Computed values

Task: estimate the mTASK result for RbAlSe2O8 (space group P-3m1, #164) (under an applied pressure of 8 GPa).
Answer: computed E_gap 5.4 eV

Task: estimate the r²SCAN+D3(BJ) result for Nb5Te2 (space group I4/mmm, #139) ((001) biaxial strain, ε = +2%).
Answer: DOS within ~0.2 eV of EF 0.806 states/eV per atom and average in-plane stress (tensile positive) 5.157 GPa

Task: estimate the DFT-LDA result for CrPt6As (space group P4/mmm).
Answer: net magnetization 0.4 Bohr magnetons per atom

Q: What does GGA-PBEsol give for Mn3ZnGe2 (space group P6/mmm, #191)?
A: The lowest zone-center optical phonon frequency (negative if imaginary) is 31.85 cm⁻¹.